Calculated properties

1. AuRh₄La₂As₃ [#115], neutral Rh self-interstitial, 30-atom cell, from the pure elements: r2SCAN+SOC (remark: doubtful: it includes the strain energy of another functional's geometry) formation energy 1.66 eV
2. Sn₅RhLa [#123]: r2SCAN (remark: doubtful: the cell's symmetry or starting geometry may have kept it from a lower structure) density of states within about 0.4 eV of the Fermi level 0.464 states/eV per atom
3. V3C [Cmcm], (010) surface, 12.6 Å film: optB88-vdW work function 3.89 eV
4. CdPbI₄ [#12]: PET-OMat-S+D3(BJ) (machine-learned potential) volume 38.9 Å³/atom